Calculations on the reaction [C6H13S]* + MoCl5 → Cl* + [C6H13S]MoCl4* at a full inhibitor layer of hexanethiol (bound by HexSH → C6H13S* + ½ H2; 5.9 per nm²) on clean Mo(110) (1.54 nm² periodic slab, gas held at 10 Pa) with transition-state theory on r²SCAN+rVV10 (remark: not checked against measurements; each molecule is taken to wait as the bound ion; from a constrained structure, not a true saddle; the adsorbed precursor is ionized, so this holds only at about one per cell; the product can fall back, so it assumes a further step that takes 1 s; the top may be a constrained point on the way into the layer; with estimated vibrations) yield a log10 of the net rate per site in s⁻¹, ignoring competing reactions (250 °C) of -9.2, a log10 of the net rate per site in s⁻¹, ignoring competing reactions (400 °C) of -7.1 and a log10 of the net rate per site in s⁻¹, ignoring competing reactions (550 °C) of -7.2.
With transition-state theory on r²SCAN+rVV10, we obtain for the reaction MoCl5 → MoCl5* (between the inhibitors) at a full inhibitor layer of butanethiol (bound by BuSH → C4H9S* + ½ H2; 5.9 per nm²), less one molecule per cell, on clean Cu(100) (1.01 nm² periodic slab, gas held at 10 Pa) (remark: not checked against measurements; from a constrained structure, not a true saddle; the adsorbed precursor is ionized, so this holds only at about one per cell; the inhibitors move aside, over an unknown barrier; the product can fall back, so it assumes a further step that takes 1 s; the reference layer relaxed to a lower form; the top may be a constrained point on the way into the layer; with estimated vibrations) a log10 of the net rate per site in s⁻¹, ignoring competing reactions (250 °C) of 4.1, a log10 of the net rate per site in s⁻¹, ignoring competing reactions (400 °C) of 4.1 and a log10 of the net rate per site in s⁻¹, ignoring competing reactions (550 °C) of 3.0.
With transition-state theory on rev-vdW-DF2//r²SCAN+rVV10, we obtain for the reaction RuCp2 → Ru(C5H5)* + C5H5* (RuCp2 = bis(cyclopentadienyl)ruthenium) on Si0.5Ge0.5(100)-(2×1), with one H on each dimer atom (1.22 nm² cell, gas at 10 Pa) (remark: this method missed its lab check on sticking probabilities; a lower path may exist; one random arrangement of the alloy; other bonds change too; the product can fall back, so it assumes a further step that takes 1 s; the saddle covers only part of the step; with estimated vibrations) a log10 of the net rate per site in s⁻¹, ignoring competing reactions (150 °C) of -29.6, a log10 of the net rate per site in s⁻¹, ignoring competing reactions (250 °C) of -26.4, a log10 of the net rate per site in s⁻¹, ignoring competing reactions (350 °C) of -24.1 and a log10 of the net rate per site in s⁻¹, ignoring competing reactions (450 °C) of -22.5.
Calculations on the reaction MoO2Cl2 → MoO2Cl* + Cl* at a full inhibitor layer of butanethiol (bound by BuSH → C4H9S* + ½ H2; 5.7 per nm²) on Ru(0001)-(2×2)-O (0.25 ML, hcp sites) (1.76 nm² periodic slab, gas held at 10 Pa) with transition-state theory on rev-vdW-DF2//r²SCAN+rVV10 (remark: not checked against measurements; from a constrained structure, not a true saddle; the inhibitors move aside, over an unknown barrier; the product can fall back, so it assumes a further step that takes 1 s; the top may be a constrained point on the way into the layer; with estimated vibrations) yield a log10 of the net rate per site in s⁻¹, ignoring competing reactions (250 °C) of -23.9, a log10 of the net rate per site in s⁻¹, ignoring competing reactions (400 °C) of -21.5 and a log10 of the net rate per site in s⁻¹, ignoring competing reactions (550 °C) of -20.0.